- C6H7NBrCl (Pca21, orthorhombic): HSE06 hybrid DFT calculated least direct gap 5.10 eV, calculated band gap with spin-orbit coupling 4.98 eV
- Ba2La2MgTi3O12 (R-3m, rhombohedral): HSE06 hybrid DFT calculated least direct gap 3.93 eV